* monoclinic indium gallium zinc oxide (#10), nitrogen atom occupying an oxygen lattice site next to an indium vacancy, Ga and Zn ordered in rows, charge -1, spin 1/2, on the In site with 6 O at a mean 2.19 Å and the O site with 1 Ga and 3 In at a mean 2.15 Å, about C1 symmetry, nucleus: In with 5 O at 2.03 to 2.18 Å, 3.34 Å from the atom with the most spin: DD-PBE0 on HSE06 geometries (remark: this charge is never the stable one) quadrupole coupling eQVzz/h of ¹¹⁵In 374 MHz, net spin on the atom (in its Voronoi cell) 0.004 electrons
* bixbyite In2O3 (Ia-3), Ru on In's site, charge +1, spin 1, on the In site with 6 O at a mean 2.18 Å, about Ci symmetry, nucleus: In with 6 O at 2.13 to 2.25 Å, 3.35 Å from the atom with the most spin, mean of 2 alike: HSE06 quadrupole coupling eQVzz/h of ¹¹⁵In 139 MHz, field-gradient asymmetry η 0.65, net spin on the atom (in its Voronoi cell) 0.000 electrons
* baddeleyite-type hafnium(IV) oxide, indium atom occupying a hafnium lattice site next to a titanium atom occupying a hafnium lattice site, charge 0, spin 1/2, about C1 symmetry, nucleus: In with 7 O at 2.10 to 2.40 Å, part of the defect, 2.34 Å from the atom with the most spin: DD-PBE0 on HSE06 geometries (remark: a lower, rearranged state exists) quadrupole coupling eQVzz/h of ¹¹⁵In 129 MHz, net spin on the atom (in its Voronoi cell) -0.003 electrons